cyclo[C(CHCH2)CCHCHCH](ads) + O(ads) → cyclo[C(CHCH2)CCCHCH](ads) + OH(ads) on Ru(10-15) by RPBE//rev-vdW-DF2 (remark: not checked against measurements) -> ΔE of reaction with adsorbates at infinite separation 0.16 eV
α-cristobalite SiO2(101) with 4.9 single silanols per nm², reaction O-Zr(C5H5)(NMe2)2* → O-Zr(C5H5)(NMeCH2)* + HNMe2 (hydrogen transfer between ligands; following O-H* + ZrCp(NMe2)3 → O-Zr(C5H5)(NMe2)2* + HNMe2; the grafted Zr is bonded to one O of the surface), 1.63 nm² cell by r2SCAN+rVV10 (remark: not checked against measurements) -> reaction energy to the adsorbed products, before desorption 0.65 eV
the reaction CH2C(O)CHCCHC* → CCHCCHCO* + CH2* on Ir(111) by RPBE//rev-vdW-DF2 (remark: not checked against measurements) -> ΔE of reaction with adsorbates at infinite separation -0.04 eV
*SiH3OH → *SiH2OH + *H over Mo(111) by optB88-vdW//rev-vdW-DF2 (remark: not checked against measurements) -> ΔE of reaction with adsorbates at infinite separation -1.36 eV
Si(100)-(2×1), with one F on each dimer atom, etch step H(g) → H (on its neighbour Si), with the surface's Si-Si parted (the first reaction of H• near the Si-Si back bond of (*Si)2(*SiF)SiF), 1.18 nm² cell by r2SCAN+rVV10 (remark: not checked against measurements) -> ΔE_rxn (separated reactants → product) -1.03 eV
amorphous WO3, OH coverage 4.1 nm⁻² (native WOx model), reaction O-[C3H9Si]* + MoCl5 → O-MoCl4* + [C3H9Si]Cl at a full inhibitor layer of (dimethylamino)trimethylsilane (bound by SiMe3(NMe2) + H* → SiC3H9* + C2H7N; 2.7 per nm²), less one molecule per cell,, supercell area of 1.46 nm² by HSE06-D3(BJ)//r2SCAN+rVV10 (remark: not checked against measurements; one patch of a glass that a learned potential made) -> energy of the adsorbed products relative to the separated reactants 0.21 eV
*CHCH2CHC → *CCH2CHC + *H over Rh(211) by optB88-vdW//rev-vdW-DF2 (remark: not checked against measurements) -> ΔE of reaction with adsorbates at infinite separation -0.29 eV
bare W(110), reaction HfI4 → HfI3* + I* at a full inhibitor layer of butanethiol (bound by BuSH → C4H9* + S* + ½ H2; 2.7 per nm²), less one molecule per cell,, 1.48 nm² cell by r2SCAN+rVV10 (remark: not checked against measurements; the inhibitors move aside, over an unknown barrier) -> energy of the adsorbed products relative to the separated reactants -3.53 eV
CH3C(CH3)O* decomposition to CH3CCH3* + O* on the Si termination of C49-TiSi2(021) in the a < c < b cell setting by rev-vdW-DF2 (remark: not checked against measurements; the surface itself rearranges) -> ΔE of reaction with adsorbates at infinite separation -0.58 eV